Computed values

Q: What does DD-RSH-CAM give for a copper interstitial defect in ordered Ga0.5Al0.5Sb in No. 115 (an ordered alloy) (remark: a lower state may be missing; this method missed its lab check)?
A: The highest stable charge state is 1 e and the lowest stable defect charge state is 0.00 e.

Task: estimate the r²SCAN+rVV10 with HSE06 band edges result for a tin dopant on a selenium site in gamma-indium monoselenide in No. 160 (on the 3a site with 3 In neighbours at a mean 2.65 Å) (remark: a further charge may be stable).
Answer: highest stable charge state 2 e

Task: estimate the DD-RSH-CAM result for a palladium interstitial defect in cubic zinc sulfide (remark: a lower state may be missing; a further charge may be stable; this method missed its lab check).
Answer: highest stable charge state 2 e and lowest stable defect charge state 0.00 e

Q: What does HSE06 give for an erbium dopant on a titanium site in anatase titanium dioxide (remark: the carriers may be the host's own; a charge may not be stable; a further charge may be stable; not checked against measurements)?
A: The highest stable charge state is 3 e.

Task: estimate the HSE06 result for a palladium interstitial defect in rhombohedral barium titanate (remark: a lower state may be missing; a further charge may be stable; a charge may not be stable; this method missed its lab check).
Answer: highest stable charge state 4 e

Task: estimate the HSE06 result for a magnesium interstitial defect in orthorhombic antimony selenide (remark: a further charge may be stable; a lower state may be missing; this method missed its lab check).
Answer: highest stable charge state 2 e

Task: estimate the r²SCAN+rVV10 with HSE06 band edges result for Cu on Mg's site in Mg3CdTe4 in P-43m (an ordered alloy) (remark: this method missed its lab check).
Answer: highest stable charge state 1 e and lowest stable defect charge state -1 e

Q: What does HSE06 give for a molybdenum interstitial defect in luzonite Ga0.75Al0.25As (an ordered alloy) (remark: a lower state may be missing; this method missed its lab check)?
A: The highest stable charge state is 2 e and the lowest stable defect charge state is 0.00 e.

Task: estimate the HSE06 result for Bi on Mo's site in free-standing monolayer 2H-MoTe2 (remark: a charge is only barely stable).
Answer: most positive stable charge state 1 e and lowest thermodynamically stable charge state -2 e

Task: estimate the HSE06 result for a hydrogen dopant on an arsenic site in ordered In0.25Al0.75As in No. 215 (an ordered alloy).
Answer: highest stable charge state 2 e and lowest stable defect charge state -2 e

Q: What does r²SCAN+rVV10 with HSE06 band edges give for a zinc dopant on a germanium site in ordered GeSe0.75S0.25 in No. 2 (an ordered alloy, on the 2i site with 1 S + 2 Se neighbours at a mean 2.53 Å) (remark: a charge may not be stable)?
A: The highest stable charge state is 0.00 e and the lowest stable defect charge state is -2 e.

Q: What does r²SCAN with HSE06 band edges give for a rhodium dopant on a silicon site in silicon carbodiimide nitride in No. 41 (remark: a charge may not be stable; the carriers may be the host's own)?
A: The highest stable charge state is 2 e.

Task: estimate the r²SCAN+rVV10 with HSE06 band edges result for interstitial Si in alpha-SnO in P4/nmm (remark: a lower state may be missing; this method missed its lab check).
Answer: highest stable charge state 2 e

Q: What does HSE06 give for an oxygen dopant on an antimony site in ordered AlSb0.75As0.25 in No. 215 (an ordered alloy) (remark: this method missed its lab check)?
A: The highest stable charge state is 1 e and the lowest stable defect charge state is -1 e.

Task: estimate the DD-RSH-CAM result for a barium dopant on a tantalum site in ferroelectric lithium tantalate.
Answer: highest stable charge state 3 e and lowest stable defect charge state -3 e

Q: What does r²SCAN with HSE06 band edges give for interstitial P in MgZn3Se4 in P-43m (an ordered alloy) (remark: a lower state may be missing; the guest may have taken a host atom's site; a charge may not be stable; a further charge may be stable)?
A: The highest stable charge state is 3 e.